Calculated properties

Calculations on the (0001) surface of MnFe2 [P-3m1] (17.9 Å thick) with GGA-PBE (remark: not the ground state; doubtful) yield a DOS near EF (about ±0.2 eV) of 1.343 states/eV per atom, a spin polarization near EF of -7.90 % and a largest local spin magnetic moment μ_spin of 0.994 μ_B. Calculations on the (110) surface of Heusler LuCu2In [Fm-3m] (9.3 Å film) with PBE+D3 yield a DOS near EF (about ±0.2 eV) of 0.526 states/eV per atom. Calculations on the (10-10) surface of PdTe2 [P-3m1] (7.1 Å film) with LDA yield a DOS near EF (about ±0.2 eV) of 0.263 states/eV per atom. With GGA-PBE, we obtain for a (010)-oriented slab of SnIn (film thickness ~10 Å, {110}-oriented with respect to the parent cubic axes) (remark: doubtful) a DOS near EF (about ±0.2 eV) of 0.463 states/eV per atom. With GGA-PBEsol, we obtain for the (110) surface of TaZr4C5 [I4/mmm] (6.9 Å thick) a DOS near EF (about ±0.2 eV) of 0.161 states/eV per atom. Calculations on CoBe [Pm-3m] with GGA-PBEsol yield a DOS near EF (about ±0.2 eV) of 0.930 states/eV per atom, an average Fermi velocity of 3.580 10⁵ m/s, a spin polarization near EF of -51.13 % and a largest local spin magnetic moment μ_spin of 0.408 μ_B. Calculations on the (001) surface of CsSeO4 [I41/amd] (3.6 Å film) with r²SCAN yield a DOS near EF (about ±0.2 eV) of 1.563 states/eV per atom. With optB88-vdW, we obtain for a (100)-oriented slab of ZnSrPF (approx. thickness 8 Å, Ni instead of the outermost Zn) a DOS near EF (about ±0.2 eV) of 0.301 states/eV per atom. Calculations on the (10-11) surface of In4Te3 [R-3m] (3.7 Å thick) with GGA-PBEsol (remark: doubtful) yield a DOS near EF (about ±0.2 eV) of 0.470 states/eV per atom. Calculations on a (100)-oriented slab of Te (approx. thickness 11 Å, Se instead of the outermost Te) with GGA-PBEsol (remark: doubtful) yield a DOS near EF (about ±0.2 eV) of 0.459 states/eV per atom. With GGA-PBEsol, we obtain for RuNi [R-3m] a DOS near EF (about ±0.2 eV) of 1.327 states/eV per atom and an average Fermi velocity of 3.680 10⁵ m/s. Calculations on Fe5CoNi2 [Cmm2] with GGA-PBEsol yield a DOS near EF (about ±0.2 eV) of 1.035 states/eV per atom, a spin polarization near EF of -16.64 % and a largest local spin magnetic moment μ_spin of 2.538 μ_B. Calculations on the (0001) surface of rhombohedral Sb [R-3m] (7.3 Å film) with WC yield a DOS near EF (about ±0.2 eV) of 0.096 states/eV per atom. Calculations on the (010) surface of NiPdGeSi [Pmn21] (11.5 Å thick) with GGA-PBE yield a DOS near EF (about ±0.2 eV) of 0.538 states/eV per atom. With GGA-PBEsol, we obtain for the (010) surface of WGeSi [Cmcm] (16.1 Å film) a DOS near EF (about ±0.2 eV) of 0.507 states/eV per atom. With r²SCAN, we obtain for W [Im-3m] a DOS near EF (about ±0.2 eV) of 0.393 states/eV per atom and an average Fermi velocity of 8.677 10⁵ m/s. Calculations on the (100) surface of MoTiSi2 [Pmn21] (5.9 Å thick) with GGA-PBEsol yield a DOS near EF (about ±0.2 eV) of 0.745 states/eV per atom. With revPBE, we obtain for PdCo2Mn [P4mm] a DOS near EF (about ±0.2 eV) of 0.695 states/eV per atom, an average Fermi velocity of 3.136 10⁵ m/s, a spin polarization near EF of -48.16 % and a largest local spin magnetic moment μ_spin of 3.411 μ_B. Calculations on the (111) surface of PtAg3 [Pm-3m] (9.3 Å thick) with GGA-PBEsol (remark: doubtful) yield a DOS near EF (about ±0.2 eV) of 0.382 states/eV per atom. With GGA-PBEsol, we obtain for NiIrSi2 [Pmm2] a DOS near EF (about ±0.2 eV) of 0.285 states/eV per atom, an average Fermi velocity of 5.437 10⁵ m/s, a Hill-averaged shear modulus GH of 100.6 GPa, an isotropic Young's modulus in the Voigt–Reuss–Hill (VRH) scheme of 262.1 GPa, a Poisson's ratio from the Hill-averaged bulk and shear moduli of 0.302 and a polycrystalline longitudinal sound velocity of 5.887 km/s. Calculations on the (100) surface of Cu2CeGe2 [I4/mmm] (4.1 Å thick) with GGA-PBEsol (remark: doubtful) yield a DOS near EF (about ±0.2 eV) of 1.860 states/eV per atom. Calculations on a (010) film of Fe3Co (about 8 Å thick ({110} on the underlying cubic axes), with Pd for the outermost Co) with r²SCAN yield a DOS near EF (about ±0.2 eV) of 0.718 states/eV per atom, a spin polarization near EF of -65.07 % and a largest local spin magnetic moment μ_spin of 3.065 μ_B. With rev-vdW-DF2, we obtain for the (010) surface of TaNb2N3 [Amm2] (5.9 Å film) a DOS near EF (about ±0.2 eV) of 0.613 states/eV per atom. Calculations on a (001)-oriented slab of Co2Rh (film thickness ~12 Å, {110}-oriented with respect to the parent cubic axes) with GGA-PBEsol yield a DOS near EF (about ±0.2 eV) of 1.486 states/eV per atom, a spin polarization near EF of -33.29 % and a largest local spin magnetic moment μ_spin of 1.768 μ_B.